DFT results

CF2C(O)CC(CF)O on the (001) face of Al/Cu-terminated η2-CuAl in the b < c < a setting was studied in optB88-vdW//rev-vdW-DF2 (remark: the same calculation in rev-vdW-DF2 missed its lab check; some starts fell apart, so it may be short-lived), where its ΔEf [H2O(g)/CH4(g)/HF(g)/H2(g) reference] equals 8.11 eV.